[HSE06] HfSn2PtS8 (space group P3m1, no. 156): calculated max. energy gap near EF = 1.563 eV, calculated HOMO-LUMO energy gap ΔEHL = 1.563 eV
[HSE06+D3(BJ)] Hf3ZrS7Se (space group P3m1, no. 156), P substitutional on S (site 1 of 7), 1 out of 28: calculated max. energy gap near EF = 1.243 eV, calculated HOMO-LUMO energy gap ΔEHL = 0.000 eV
[r2SCAN] AuAlClBr3, S substituting for Br (site 2 of 3) in a sheet, 1 in 18: calculated max. energy gap near EF = 2.696 eV, calculated HOMO-LUMO energy gap ΔEHL = 0.827 eV
[r2SCAN] Cu3PS4 (space group I-42m), As substituting for P, 1 in 4: calculated max. energy gap near EF = 0.639 eV, calculated HOMO-LUMO energy gap ΔEHL = 0.639 eV